{"compound": "Co3NiSi8", "space_group": "Pm-3m", "system": "at 12 GPa", "method": "DFT (PBEsol)", "lattice constant a [Å]": 5.238, "density [g/cm³]": 5.318, "mean distance to the nearest neighbour [Å]": 2.265, "shortest distance from Ni to its first shell of neighbours [Å]": 2.283, "longest distance from Ni to its first shell of neighbours [Å]": 2.283, "change in volume [%]": -5.435}
{"compound": "Mn5CoPd10Sn4", "space_group": "R-3m", "method": "DFT (PBE)", "lattice constant a [Å]": 4.494, "lattice constant c [Å]": 55.38}